Simulation summary

Formula; Space group; Theory; B_0 [GPa]; lab value
NiW; Pmm2, orthorhombic; PET-OMat-S (machine-learned potential); 244; -
cubic antiperovskite Ca₃NP; -; DFT (LDA); 74; -
Sb2Te3; R-3m; SevenNet-l3i5+D3(BJ) (machine-learned potential); 40; bulk modulus 44.8 GPa (single crystal)
Cu₂AlGaO₄; P-3m1, trigonal; DFT (r2SCAN); 181; -